DFT results

crystal  system  functional  remark  integrated IR absorption intensity per cell, polarised along the surface normal [km/mol]
H-passivated Si(100)-2×1 surface made up of H–Si–Si–H dimers  band of the Hf-N stretch of N bonded to two C and Hf (mixed with the rock of CH3 bonded to N; 2 modes per cell) at the reacting site after the step Si-H* + HfCp(NMe2)3 → Si-Hf(C5H5)(NMe2)2* + HNMe2, cell area 1.2 nm²  PBEsol  not checked against measurements; the product may have lower forms  0.5
OH-terminated α-cristobalite SiO$_{2}$(101) with 4.9 single Si-OH groups per nm²  band of the Si-O stretch of OH bonded to Si (mixed with the motion of the slab's own bonds; bend of OH bonded to Si; the higher in wavenumber of 2 such; one mode per cell) at the reacting site before the step O-MoCl4* + H2O → O-MoCl3(OH)* + HCl (earlier: MoCl5 binds at O-H and loses Cl as HCl), cell area 1.6 nm²  r2SCAN+rVV10  not checked against measurements  150
pristine Ru(0001) slab  band of the up-and-down vibration of H bonded to three Ru (one mode per cell) at the reacting site after the step EtSH → SEt* + H* (EtSH dissociates at a bond to H), cell area 1.0 nm²  rev-vdW-DF2  not checked against measurements; the product may have lower forms  0.0
Ge(111), with one H on each top Ge atom  band of the bend of GeH bonded to three Ge (2 modes per cell) at the reacting site before the step Ge-H* + HfCl4 → Ge-HfCl3* + HCl, 1.2 nm² cell  r2SCAN+rVV10  not checked against measurements; this method's intensities are noisy on Si and Ge, and weak ones by twofold or more  0.0
hydroxylated monoclinic HfO2(-111), with 2.3 terminal OH and 2.3 bridging OH per nm²  band of the O-H stretch of hydrogen-bonded OH bonded to two Hf and Mo (one mode per cell) at the reacting site after the step Mo(CO)6 → Mo(CO)5* + CO, 1.3 nm² cell  r2SCAN+rVV10  not checked against measurements; the product may have lower forms  0.0
β-Si$_{3}$N$_{4}$(0001) with NH$_{2}$ and NH coverages of 6.0 and 6.0 nm⁻²  band of the bend of NH bonded to two Si (the 2nd highest in wavenumber of 4 such; one mode per cell) at the reacting site after the step N-HfCl3* + NH3 → N-HfCl2(NH2)* + HCl (earlier: HfCl4 binds at N-H and loses Cl as HCl), cell area 1.5 nm²  r2SCAN+rVV10  not checked against measurements; the product may have lower forms  3.2
hydroxylated α-Al$_{2}$O$_{3}$(0001) surface with 15.3 bridging OH groups per nm²  band of the bend of OH bonded to two Al (mixed with the bend of OH bonded to two Al and Hf; the higher in wavenumber of 2 such; 5 modes per cell) at the reacting site after the step O-H* + HfI4 → O-HfI3* + HI, cell area 1.4 nm²  PBEsol  not checked against measurements; the product may have lower forms  28
AlN(10$\bar{1}$0) surface with each top-layer Al capped by one NH$_{2}$ and each top-layer N by one H  band of the Si-N stretch of NH bonded to Al and Si (mixed with the skeletal bend at Si bonded to three C and N; bend of NH bonded to three Al; one mode per cell) at the reacting site after the step N-H* + SiMe3(NMe2) → N-SiMe3* + HNMe2, cell area 0.9 nm²  PBEsol  not checked against measurements; the product may have lower forms  87